Computed values

At the r2SCAN level, Bi<sub>12</sub>RuO<sub>20</sub> (I23) shows a formation energy of -1.23 eV per atom.